DFT results

Calculations on C9H7As3 (space group P-1) (at 1 GPa) with MACE-MPA-0+D3(BJ) (machine-learned potential) yield a lowest zone-center optical phonon frequency (negative if imaginary) of 29.38 cm^-1.